Simulation summary

compound, space group, system, functional, remark, result
SnSSe, P3m1, +1.2% isotropic strain within the (0001) plane, rev-vdW-DF2, -, elastic strain energy 2.535 meV/atom; average in-plane stress (tensile positive) 1.378 GPa
ordered Hf0.5Zr0.5Si0.5Ge0.5Te4, -, "2D slab, uniaxial ε = +1% along the shortest lattice translation", revPBE, -, ionisation energy 4.7 eV
Pb2CdI6, P3m1, -, rev-vdW-DF2, -, electron band mass 0.61 m0
AuInO2, P3m1, -, DFT (LDA), -, density of states within about 0.2 eV of the Fermi energy 0.538 states/eV per atom; average electron speed at the Fermi level 1.118 10⁵ m/s
Fe2BiCl, -, sheet, DFT-HSE06, -, calculated E_g 0.0 eV
rhombohedral GST124, -, -, DFT (LDA), -, volume 29 Å³ per atom
PdAgCu2, P4/mmm, -, revPBE, doubtful, average electron speed at the Fermi level 8.373 10⁵ m/s
HfZr3Mo2N6, P-3m1, -, DFT-PBEsol, -, calculated E_g 0.0 eV
ruthenium, -, at 6 gigapascals, DFT (LDA), -, density of states within about 0.2 eV of the Fermi energy 0.747 states/eV per atom; average electron speed at the Fermi level 6.962 10⁵ m/s
delta-MoN, P63mc, +0.75% biaxial strain in the (0001) plane, r2SCAN+D3(BJ)+SOC, -, density of states within about 0.4 eV of the Fermi energy 0.364 states/eV per atom
SnGe3Se8, P-4, -, WC, -, electron band mass 0.34 m0
Cd2Ge2P3Cl3, C2/m, -, PBE+D3(BJ), -, calculated E_g 0.0 eV